DFT results

r2SCAN run on vacancy-containing Σ19(331) iridium grain boundary (spacious atomic site vacant) finished: GB segregation energy E_seg per defect = -1.46 eV, E_GB = 1.46 J/m², excess volume V_ex = 0.328 Å
r2SCAN run on a Σ3(112) grain boundary in Ir with P in hole 2 and C in hole 3 finished: GB segregation energy E_seg per defect = -1.51 eV, excess volume V_ex = 1.16 Å
r2SCAN (VASP, on a learned potential's structure, cutoff ev: 450, mesh ang: 32) run on a Σ27(115) grain boundary in Cu, second form, with S in hole 1 finished: GB segregation energy E_seg per defect = -0.22 eV
r2SCAN (our DFT code, on a learned potential's structure, mesh ang: 24) run on a Σ19(331) grain boundary in Ir with O in hole 1 finished: GB segregation energy E_seg per defect = -1.75 eV, E_GB = -0.22 J/m²
PET-MAD (a learned potential) run on (10-14) GB in Ru (configuration 2) with interstitial S at site 3 finished: GB segregation energy E_seg per defect = -1.81 eV, excess volume V_ex = 0.552 Å
r2SCAN (our DFT code, on a learned potential's structure, mesh ang: 32) run on (20-21) ruthenium grain boundary decorated with an interstitial P atom in void 1 and a substitutional O atom on the dilated lattice site finished: GB segregation energy E_seg per defect = -1.43 eV, E_GB = -0.88 J/m²
r2SCAN run on 2-fold supercell of the Σ7(123) GB in Mo with S_i in void 1 and O_Mo at the tight site finished: GB segregation energy E_seg per defect = -2.21 eV, E_GB = 0.12 J/m², excess volume V_ex = 0.767 Å, specific resistance = 1.016 fΩ m²
HSE06 (our DFT code, on a learned potential's structure, coarse mesh) run on Σ9(114) boundary in tungsten with oxygen occupying interstice 1 in a simulation cell 2 times the base size finished: GB segregation energy E_seg per defect = -2.59 eV, E_GB = 1.89 J/m²
PET-MAD (a learned potential) run on Σ = 13 (510) CSL boundary in copper (second configuration) containing an impurity atom of oxygen in interstice 2 finished: GB segregation energy E_seg per defect = -0.99 eV, E_GB = 0.55 J/m², excess volume V_ex = 0.541 Å
r2SCAN (VASP, on a learned potential's structure, coarse mesh) run on Σ13(134) CSL boundary in Rh with solute F placed interstitially at site no. 2 finished: GB segregation energy E_seg per defect = -2.41 eV
r2SCAN (VASP, on a learned potential's structure, grain ang: 16, mesh ang: 32, relaxed ang: 10) run on (10-11) ruthenium grain boundary containing a substitutional oxygen impurity at its compact site finished: GB segregation energy E_seg per defect = -1.38 eV, E_GB = -1.06 J/m²
r2SCAN run on Σ3(112) GB in W with interstitial C at site 1 in a 2× supercell finished: GB segregation energy E_seg per defect = -1.82 eV, E_GB = -0.34 J/m², excess volume V_ex = 0.299 Å, specific resistance = 1.065 fΩ m²
PET-MAD (a learned potential) run on Σ11(113) grain boundary in rhodium with sulfur replacing the host atom at the most spacious site finished: GB segregation energy E_seg per defect = -1.07 eV, E_GB = -1.00 J/m², excess volume V_ex = 1.19 Å
HSE06 (our DFT code, on a learned potential's structure, coarse mesh) run on (10-12) grain boundary in Ru with a vacancy at the expanded site finished: GB segregation energy E_seg per defect = -0.41 eV
r2SCAN run on Σ13(510) CSL boundary in Mo with solute S placed interstitially at site no. 1 finished: GB segregation energy E_seg per defect = -3.07 eV, E_GB = 0.0100 J/m², excess volume V_ex = 0.561 Å, specific resistance = 0.975 fΩ m²
r2SCAN (VASP, on a learned potential's structure, cutoff ev: 450, mesh ang: 32, semicore: True) run on a Σ9(114) grain boundary in Mo with O in hole 2 finished: GB segregation energy E_seg per defect = -1.81 eV, E_GB = 0.75 J/m²